Computed values

[r²SCAN] Sr2ZrTiO6 (space group P4/mmm), on the lattice of Ba2ZrTiO6: absorption edge at α = 10 μm⁻¹ = 3.415 eV, 589 nm reflectivity = 15.97 %, refractive index at a wavelength of 589 nm = 2.331, k (589 nm) = 0.000, refractive index at a wavelength of 193 nm = 2.330, k (193 nm) = 0.968
[PET-OMat-S (machine-learned potential)] VFeCoPd (space group Pmmm): volume = 12.6 Å^3/atom